Computed values

Crystal & Space group & Theory & Remark & Result \\
\hline
rhombohedral Zr6AlN & R-3 & DFT (r2SCAN) & metallic, and in good metals electrons carry most of the heat & electronic part of the thermal conductivity at room temperature derived from the electrical resistivity via the W–F law 8.7 W/m-K; ratio of bulk to shear moduli (K/G) 2.54; compressional wave velocity 5.30 km s⁻¹; S-wave velocity VS 2.70 km s⁻¹; vm 3.02 km s⁻¹; Debye characteristic temperature 331 K; minimum lattice contribution to the thermal conductivity 0.81 W/m-K \\
tetragonal Sc2IrGa8 & P4/mmm & DFT (r2SCAN) & - & Sc 3d electron count per atom (filled states) 2.1; occupied Sc 3d band center relative to the Fermi level -2.39 eV; Ir 5d electron count per atom (filled states) 8.1; occupied Ir 5d band center relative to the Fermi level -3.59 eV; Ga 4s electron count per atom (filled states) 1.1; occupied Ga 4s band center relative to the Fermi level -6.77 eV \\
Na6AgBr8 & Fm-3m & r2SCAN+rVV10 & - & closest Ag–Br contact distance 2.78 Å; closest Na–Br contact distance 2.92 Å \\
monoclinic La6SbAs5 & C2/m & r2SCAN+rVV10 & - & σ_abs/V for a small spherical nanoparticle in water at λ = 400–700 nm 10 μm²/μm³; σ_abs/V for a small spherical nanoparticle in water at λ = 700–1350 nm 4.6 μm²/μm³ \\
trigonal Ba2Sr3CaMg2Si4O16 & P3m1 & r2SCAN + spin-orbit coupling & - & VB spin splitting 2 meV; spin splitting of the conduction band 0.00 meV \\
rhombohedral ScMgAu4Al2 & R-3m & DFT (r2SCAN) & - & interband ε2 at 0.5 eV 93; interband ε2 at 0.75 eV 50; interband ε2 at 1 eV 34; interband ε2 at 1.25 eV 34; interband ε2 at 1.5 eV 26; interband ε2 at 2 eV 15 \\
Au7GaGe2 & Cmmm & DFT (r2SCAN) & - & average volume per atom 19.5 A^3/atom \\
orthorhombic ZrFe2GeC & Cmcm & DFT (r2SCAN) & - & resistivity–mean free path product along the worst axis 37.9 ×10⁻¹⁶ Ω m² \\
triclinic C8H12IN3 & P-1 & r2SCAN+rVV10 & - & splitting of the top two valence bands 0.07 eV \\
monoclinic MnZn5 & Cm & DFT (r2SCAN) & - & d ln M/d ln V 0.87; bulk modulus 87.2 GPa \\
monoclinic RhTaO4 & P2/c & DFT (r2SCAN) & - & ΔE_hull 35 meV/atom; cohesion energy 6.29 eV/atom; ρ 8.73 g cm⁻³; SOC-corrected formation energy -2.162 eV/atom \\
tetragonal RbAlSi & P4/nmm & DFT (r2SCAN) & - & σ_abs/V for a small spherical nanoparticle in water at λ = 400–700 nm 7.8 μm²/μm³; σ_abs/V for a small spherical nanoparticle in water at λ = 700–1350 nm 3.0 μm²/μm³ \\